DFT results

r2SCAN+rVV10 with HSE06 band edges gives Nb2C (100)/Na3As (10-10) (remark: this method failed a lab check: a barrier's change between two metals on one substrate) a Schottky barrier Φ_n of -0.937 eV and a Schottky barrier Φ_p of 1.65 eV. r2SCAN+rVV10 with HSE06 band edges gives I41md NbP(001) on I41/amd ZrSiO4(110), fit 2 (remark: this method failed a lab check: a barrier's change between two metals on one substrate) a Schottky barrier Φ_n of 1.71 eV and a Schottky barrier Φ_p of 4.78 eV. r2SCAN with hybrid band edges gives amorphous Nb0.6Al0.4O2.1 on 4H-SiC (remark: a learned potential made the glass; this method failed a lab check: barrier for electrons) a conduction band offset (Nb0.6Al0.4O2.1 relative to 4H-SiC) of -0.0540 eV. r2SCAN+rVV10 with HSE06 band edges predicts that MnPt (101)/BaSiO3 (001) (remark: this method failed a lab check: a barrier's change between two metals on one substrate) has a Schottky barrier Φ_n of 1.42 eV and a Schottky barrier Φ_p of 5.04 eV. r2SCAN with HSE06 band edges gives the HfSi2–GaAs (001) interface (remark: this method failed a lab check: a barrier's change between two contacts on one III–V crystal; this method failed a lab check: a barrier's change between two nitrides or other such compounds on Si or Ge) a Schottky barrier Φ_n of 0.768 eV and a Schottky barrier Φ_p of 0.458 eV. r2SCAN+rVV10 with HSE06 band edges gives cubic NbN (100)/Li2O (111) (remark: this method failed a lab check: a barrier's change between two metals on one substrate) a Schottky barrier Φ_n of 3.16 eV and a Schottky barrier Φ_p of 3.51 eV. r2SCAN+rVV10 with HSE06 band edges predicts that P63/mmc V2AlC(0001) on Pm-3m BaSnO3(100) (remark: this method failed a lab check: a barrier's change between two metals on one substrate) has a Schottky barrier Φ_n of -0.884 eV and a Schottky barrier Φ_p of 3.47 eV. r2SCAN+rVV10 with HSE06 band edges predicts that Pm-3m ScAl3(110) on Fm-3m Rb2O(110), fit 3 (remark: this method failed a lab check: a barrier's change between two metals on one substrate) has a Schottky barrier Φ_n of 0.572 eV and a Schottky barrier Φ_p of 2.17 eV. r2SCAN+rVV10 with HSE06 band edges gives single-layer PtSe2 in contact with Nb2CS2 (remark: this method failed a lab check: a barrier's change between two contacts, against spectra) a Schottky barrier Φ_n of 1.34 eV and a Schottky barrier Φ_p of 0.406 eV. r2SCAN+rVV10 with HSE06 band edges predicts that P63mc MoN(10-10) on Fd-3m ZnGa2O4(100) (remark: this method failed a lab check: a barrier's change between two metals on one substrate) has a Schottky barrier Φ_n of -0.268 eV and a Schottky barrier Φ_p of 4.69 eV. r2SCAN+rVV10 with HSE06 band edges predicts that cubic NbN (100)/Cu2CdSnTe4 (001) (remark: this method failed a lab check: a barrier's change between two metals on one substrate) has a Schottky barrier Φ_n of 0.0270 eV and a Schottky barrier Φ_p of 0.485 eV. r2SCAN+rVV10 with HSE06 band edges gives P63/mmc Re(10-10) on I4/mmm Bi2O2Se(112) (remark: this method failed a lab check: a barrier's change between two metals on one substrate) a Schottky barrier Φ_n of -0.494 eV and a Schottky barrier Φ_p of 1.44 eV.